Calculated properties

clean α-Al2O3(0001) surface, gain peak (mostly the umbrella of CH3 bonded to Si; the lower in wavenumber of 2 such) in the infrared difference spectrum (after less before, reacting groups only, field normal to the surface, 20 cm-1 line width) of the step SiMe3Cl → SiMe3* + Cl*, computational cell 1.4 nm² in area by r2SCAN+rVV10 (remark: not checked against measurements; other bonds also changed, which the equation doesn't show; the product may have lower forms) -> gain in integrated IR intensity per cell, taken as that of one line of matching height 12 km/mol
hydrogen-terminated Si(001)-2×1 surface, reaction GeH3(g) + H* → GeH4(g) (abstraction by a radical) at a surface Ge atom next to Si, simulation box cross-sectional area: 2.36 nm2 by HSE06-D3(BJ)//r2SCAN+rVV10 with a CCSD(T) cluster correction (remark: not checked against measurements) -> reactant E_ad (negative for exothermic adsorption) -0.29 eV, net energy change from isolated reactants to isolated products -0.55 eV, ΔE (separated reactants → adsorbed products, before desorption) -0.75 eV, gaseous product desorption energy 0.20 eV
reaction between H3PO4 and Ti(OH)3(NHTiF3) in aqueous solution giving TiF3(OP(O)(OH)2) and Ti(OH)3(NH2), 1 M in pure H2O, no dissociation, no explicit solvent waters by ωB97M-V/C-PCM//B3LYP-D4 (remark: checked against only a few measurements) -> reaction free energy at 25 °C -61.2 kJ mol⁻¹
interstitially incorporated K in amorphous TaN, seeded in the largest open-volume sites and relaxed, site-averaged by RPBE on r2SCAN geometries (remark: the same calculation in r2SCAN missed its lab check; a learned potential made the glass; the glass settled further at some sites; an estimate, as the glass settled further at some sites; other atoms move most in some hops; single hops understate the barrier to diffusion) -> E_sol(TS) of the lowest-barrier hop, ref. bulk K 5.25 eV
tantalum(IV) carbide [Fm-3m], bound He–vacancy pair, with the vacancy on the Ta site,, helium with 6 C in its first coordination shell by DFT-r2SCAN (remark: not checked against measurements) -> E_b of interstitial He to the vacancy (no ZPE, E_b > 0 for attraction) 4.96 eV, E_bind(He_i–vacancy) incl. ZPE (attraction positive) 4.99 eV
solid Y(C9H15O2)3(bipy) (C9H15O2 has SMILES CC(C)C(=O)C=C([O-])C(C)C), molecular crystal, space group P-1, 4 formula units per primitive cell, hypothetical packing copied from the Er analogue by PBE0-D4//rev-vdW-DF2 (remark: the same calculation in rev-vdW-DF2 missed its lab check on differences between like compounds) -> sublimation energy at 0 K without ZPE 164.6 kJ mol⁻¹, estimated sublimation enthalpy ΔH_sub at 298 K (static ΔE_sub − 2RT) 159.7 kJ mol⁻¹, D4 term of the sublimation energy excluding zero-point and thermal effects 199.5 kJ mol⁻¹
non-crystalline HfOF2, reaction Hf* + PMe3(g) → Hf(PMe3)* at a top Hf atom (originally bonded to 6 F), periodic surface cell, 1.39 nm² in area by ωB97M-V//r2SCAN+rVV10 (remark: not checked against measurements; one site of one small amorphous model) -> reaction energy of ligand uptake -1.24 eV
β-phase Ga2O3(010), clean and reconstructed, recoil ejection of Ga from the surface, 15.52 eV recoil of an Ga lying 0.29 Å below the topmost atom (4 Ga-O bonds to the surface) at 25° to the outward normal, random open azimuth, 1.37 nm² supercell, 0 K, one trajectory by r2SCAN molecular dynamics -> magnetization integrated over the atomic spheres of the Ga at 82.35 fs 0.01 μ_B, magnetization integrated over the atomic spheres of the Ga at 99.75 fs 0.01 μ_B, magnetization integrated over the atomic spheres of the Ga at 118.31 fs 0.03 μ_B, magnetization integrated over the atomic spheres of the Ga at 137.75 fs 0.10 μ_B
polar Pca2₁ phase of HfO2 with 6.25 cat.% Ba and 12.5 cat.% Ta, fully relaxed, single Hf26Ta4Ba2O64 SQS by r2SCAN+rVV10 -> mass density 10.231 g/cm3, effective polar optical phonon frequency 289 cm⁻¹
a-InGaZnO (In:Ga:Zn = 1:4:1), Ga atom (bonded to 5 O at 1.88 to 1.99 Å), defect-free quenched configuration #8 by HSE06 on r2SCAN geometries (remark: such values missed their lab check; a learned potential made the glass) -> C_Q(⁷¹Ga) 13.7 MHz
ruthenium monoaluminide [Pm-3m], randomly distributed W_Al substitutional defects, concentration 12% on the aluminum sublattice, 6.1 per 100 sites overall, frozen ions, orientationally averaged by LDA + Kubo-Greenwood on PBEsol geometries -> residual resistivity ρ_0 32.9 μΩ·cm, residual resistivity per unit defect concentration 5.4 μΩ cm per % of sites
gas-phase ligand exchange Ta((CH3)3CN)(N(CH3)2)3 + Al(CH3)3 → Ta((CH3)3CN)(N(CH3)2)2(CH3) + Al(N(CH3)2)(CH3)2 by transition-state theory with Eckart tunneling on ωB97M-V//ωB97X-D3(BJ) (remark: not checked against measurements; overstated, as the saddle lies below the reactants; the pair may be trapped as a complex) -> base-10 logarithm of the limiting high-pressure rate constant k_∞ in cm³ molecule⁻¹ s⁻¹ at 100 °C -14.6, base-10 logarithm of the limiting high-pressure rate constant k_∞ in cm³ molecule⁻¹ s⁻¹ at 200 °C -15.1, base-10 logarithm of the limiting high-pressure rate constant k_∞ in cm³ molecule⁻¹ s⁻¹ at 300 °C -15.4, base-10 logarithm of the limiting high-pressure rate constant k_∞ in cm³ molecule⁻¹ s⁻¹ at 400 °C -15.6
second transition state in the aqueous cleavage of the Si-O bond of Si(OH)2F-OH by F⁻ with NH4⁺, 3 further explicit waters, etchant at 1 mol/L, its parts already together, associative path; at this point: 2 H transfers by B3LYP-D4/C-PCM -> length of the Si–O bond to the leaving group 1.716 Å, imag. freq. (abs. value) 699 cm⁻¹
Ru diffusion in bulk Mo by DFT-PBEsol (remark: the same calculation in r2SCAN missed its lab check) -> vacancy-mediated migration barrier of substitutional Ru on Mo sites, as an Ru–vacancy pair 1.13 eV
amorphous In-Ga-O with In:Ga = 1:1, O atom (bonded to 3 In and 1 Ga; 2.61 Å from the defect) at an O vacancy (charge +2; the missing O was bonded to 3 In and 1 Ga; nearest metals In at 2.1 Å, Ga at 2.2 Å, In at 2.3 Å, In at 2.6 Å and Ga at 3.4 Å) by DFT-r2SCAN (remark: such values missed their lab check; a learned potential made the glass) -> ¹⁷O quadrupole coupling C_Q (eQV_zz/h) 2.35 MHz, electric-field-gradient (EFG) asymmetry η 0.83
bilayer of H-WSTe (S-W-Te from the bottom) in AbA CbC stacking, atomic planes listed from the bottom, A/B/C for anions and a/b/c for cations by rev-vdW-DF2 (remark: not checked against measurements) -> ΔV (top vacuum − bottom vacuum) 2528.2 mV, interlayer shear phonon frequency with the layers treated as rigid 10.1 cm⁻¹, rigid-layer breathing mode frequency 23.8 cm⁻¹
CuCl(110), ligand transfer Cl* + Ga(CH3)3 → CH3* + GaCl(CH3)2, which hands CH3 to a top Cu atom (originally bonded to 3 Cl), periodic surface cell, 1.60 nm² in area by RPBE//r2SCAN+rVV10 (remark: not checked against measurements; the whole slab distorted, so it may not be the real surface) -> binding energy of the reactant on the surface before reaction (negative if bound) 0.42 eV, ΔE_rxn (separated reactants → separated products, lowest-energy surface configuration found) 0.13 eV
In-P hydrolysis step in acidic wet etching of InP (modeled by the In(OH)2(H2O)-PH2 cluster) with aqueous H3O⁺, without additional explicit water molecules, etchant 1 mol L⁻¹, hydrolysis route by DLPNO-CCSD(T)/CBS//B3LYP-D4 plus ωB97M-V/SMD solvation (remark: this method missed its lab check; the metal has fewer neighbors than in many solids, so may react far more easily than its film; the metal may hold too few waters; with so few waters the barrier may be far off; ωB97M-V's barriers on metals are below measured ones) -> ΔG‡(25 °C, largest rise from reactants or any earlier minimum) 117.5 kJ mol⁻¹, per-bond log10 TST rate (rate in s⁻¹) for 1 M etchant at T = 25 °C -7.8
a-InGaZnO (In:Ga:Zn = 5:1:6), Zn atom (bonded to 4 O at 1.92 to 2.12 Å), defect-free quenched configuration #6 by DFT-r2SCAN (remark: such values missed their lab check; a learned potential made the glass) -> ⁶⁷Zn quadrupole coupling C_Q (eQV_zz/h) 40.2 MHz, electric-field-gradient (EFG) asymmetry η 0.40
adsorbed Mg monomer on clean NiSi(010) (Miller indices referred to the Pnma cell with shortest edge b) by rev-vdW-DF2 (remark: the same calculation in r2SCAN+rVV10 missed its lab check on metal adatoms; probably depends on the cell's size; the thin slab distorts; the surface is metastable, as it has a lower form) -> ΔE_ads from the free atom (negative = exothermic) -2.221 eV
gas-phase proton-transfer reaction W(NH2)Cl5 + NH3 → W(NH2)2Cl4 + HCl by ωB97M-V//ωB97X-D3(BJ) (remark: this method missed its lab check on transition metals' reaction enthalpies) -> heat of reaction ΔH at 298 K -11.3 kJ mol⁻¹, Gibbs free energy of the products relative to the reactants at 100 °C and 1 bar -5.3 kJ mol⁻¹, Gibbs free energy of the products relative to the reactants at 200 °C and 1 bar -3.7 kJ mol⁻¹, Gibbs free energy of the products relative to the reactants at 300 °C and 1 bar -2.3 kJ mol⁻¹, Gibbs free energy of the products relative to the reactants at 400 °C and 1 bar -0.9 kJ mol⁻¹
reaction in water of the HF2⁻ anion with the silicon nitride model compound Si(OH)3-NH2 to break the Si–N bond, 1 extra explicit H2O, 1 M etchant, associative mechanism by ωB97M-V/SMD//B3LYP-D4 (remark: this method missed its lab check; the change with temperature is unreliable; with so few waters the barrier may be far off; ωB97M-V's Si-N barriers are far below those from measured etch rates) -> ΔG‡(80 °C, largest rise from reactants or any earlier minimum) 57.3 kJ mol⁻¹, per-bond log10 TST rate (rate in s⁻¹) for 1 M etchant at T = 80 °C 4.4
monolayer TaOClI in the NbOI2 structure, Cl on the upper side and I on the lower side, relaxed from a polar start by DFT-PBEsol (remark: the same calculation in r2SCAN+rVV10 missed its lab check; it has no polar well) -> metal-site polar displacement along the M–O chains 0.000 Å
zinc blende BeO, stress-free by r2SCAN+rVV10 (remark: not checked against measurements) -> relative energy with respect to the wurtzite phase 13.6 meV per formula unit
C [Fd-3m], Pt on C's site, net spin 0 μB at charge +2 and 1 μB at charge +1 by DFT-r2SCAN (remark: such energies were too low in their lab check) -> vertical photoluminescence energy for electron capture at charge +2 3.29 eV, vertical photoionization energy for electron emission from charge state +1 3.78 eV, vertical emission energy for recombination of a valence band hole with the defect in charge state +1 0.58 eV, vertical hole photoionization energy of the defect in charge state +2 1.06 eV
pre-reaction complex of the gas-phase protolysis Ta(NH2)I4 + NH3 → Ta(NH2)2I3 + HI, spin-zero state by PW6B95-D3(BJ)//ωB97X-D3(BJ) (remark: not checked against measurements) -> H − H(separated reactants) at 298 K -94.6 kJ mol⁻¹
monoclinic ZrO2 [P21/c], Nb on Zr's site next to Sr on Zr's site, charge 0, spin 1/2, about C1 symmetry, nucleus: Sr with 7 O at 2.34 to 2.47 Å, part of the defect, 2.38 Å from the atom with the most spin by PBEsol on HSE06 geometries (remark: this charge is never the stable one) -> atomic spin population (Voronoi partitioning) 0.018 electrons
amorphous In-Ga-O with In:Ga = 1:5, O atom (neighbours Ga at 1.87 Å (which has 5 O), Ga at 1.95 Å (6 O), Ga at 2.06 Å (6 O), Ga at 2.09 Å (5 O)), undefected host, quenched structure no. 2, broadening width 1 eV, energies corrected to reproduce the experimental peak in ZnO by LAK with a full core hole on r2SCAN geometries (remark: not checked against measurements; a learned potential made the glass) -> O K-edge absorption cross section at the 1st of 3 peaks 1.13 Mb, X-ray absorption cross-section σ at the 2nd of 3 O K-edge peaks 0.89 Mb, photoabsorption cross-section σ at the 3rd of 3 O K-edge peaks 0.76 Mb
Bi-substituted ZnO (P63mc, Zn-site dopant fraction 2.78%, dopant concentration 1.2×10²¹ cm⁻³), periodic charge-neutral doping, pristine r2SCAN lattice constants, SOC not included by HSE06 on r2SCAN geometries (remark: not checked against measurements) -> ΔE_C on doping, lowest sublevel of the split edge -2.385 eV, spectral weight of the lowest level of the split conduction band edge 19 %, energy of the second-lowest split conduction-band-edge level in the doped crystal relative to the undoped edge 0.222 eV, spectral weight of the second-lowest sublevel of the split CBM 78 %
zinc-blende ZnSe [F-43m], Li at the Zn position next to a missing Se atom, lowest-energy configuration for each charge state by DFT-HSE06 (remark: not checked against measurements) -> minimum principal component of the elastic dipole tensor, charge state -1, Fermi level at the valence band maximum (positive for expansion) -10.9 eV, intermediate principal value of the elastic dipole tensor (positive = expansive) for charge state -1, Fermi level at the VBM -5.7 eV, largest elastic dipole eigenvalue at charge -1, Fermi energy at the valence-band maximum (positive if the lattice expands) -4.1 eV
vacancy-compensated P42/nmc ZrO2 with 6.25 cation% Al and 1.56% of the O sites empty (dopants filling adjacent cation layers in sequence, layer normal along c of the polar phase), no applied stress or strain, modeled with a Zr30Al2O63 cell by DFT (LDA) (remark: the same calculation in r2SCAN+rVV10 missed its lab check) -> relative energy with respect to the ferroelectric Pca2_1 phase -8.9 meV per formula unit
TaN(100) (cubic, clean, distorted), C atom (bonded to 3 H and C) of intact adsorbed Pt(MeCp)Me3, coverage 0.65 × 10¹⁴ cm⁻² by r2SCAN ΔSCF on r2SCAN+rVV10 geometries (remark: not checked against measurements; the thin slab distorts; the surface is metastable, as it has a lower form; partly dissociated, with a bond stretched by over 18%; the slab is probably too thin, so it may be 0.4 eV off) -> initial-state part of the C 1s shift (relative to C bonded to 3 H and C in gaseous Pt(MeCp)Me3, after adding the adsorbate-free surface's work function) -0.29 eV